Computed values

(100) HfTi2Al2 surface (P4/mbm), 14.7 Å slab | mBEEF | vacuum work function 3.98 eV